Simulation summary

scalar-relativistic ωB97M-V run on an isolated pair of neutral Hf and Tl atoms, lowest electronic state found, classical scattering by the repulsive part of the potential, by centre-of-mass energy (remark: not checked against measurements) finished: transport cross section at 100 eV = 5.85 Å², transport cross section at 300 eV = 3.79 Å², transport cross section at 1000 eV = 2.24 Å², transport cross section at 3000 eV = 1.31 Å²
scalar-relativistic PBE0 run on isolated neutral Tc–Re atom pair, lowest-energy electronic solution found, classical scattering integral over the repulsive part of the pair potential, energy as ECM (remark: not checked against measurements) finished: transport cross section at 100 eV = 4.69 Å², transport cross section at 300 eV = 3.22 Å², transport cross section at 1000 eV = 1.94 Å², transport cross section at 3000 eV = 1.09 Å²